Calculated properties

Compound; Symmetry; Case; Functional; Remark; ΔE_sub [eV]
Pt2Co7Mn3; Pm; nickel-for-cobalt substitution (Ni_Co) (site 2 of 4), 1 in every 14 substituted; HSE06 hybrid DFT; doubtful: the cell isn't fully relaxed; 0.13
Al2ScN3; Cm; magnesium-for-scandium substitution (Mg_Sc) (site 2 of 2), 1 in every 6 substituted; DFT (PBEsol); -; 3.54
ordered Sn0.1Si0.9; Cm; indium-for-silicon substitution (In_Si) (site 4 of 5), 1 in every 45 substituted; DFT (PBEsol); doubtful; 0.92
InZn3Y4; R-3m; aluminum-for-indium substitution (Al_In), 1 in every 4 substituted; DFT (PBEsol); -; 0.21